Formula & Space group & System & Functional & Result \\
\hline
TeO3 & R-3c & -1.2% biaxial strain in the (0001) plane & PET-OMat-S (machine-learned potential) & ΔE vs. the undeformed cell 1.220 meV per atom; mean in-plane stress σ$_{∥}$ (positive = tensile) -1.387 GPa \\
CdI2-type titanium(IV) telluride & - & uniaxial strain ∥ [1$\bar{1}$00]: +1.5% & rev-vdW-DF2 & softest optical mode frequency at q = 0 (negative if unstable) 98.99 cm^-1 \\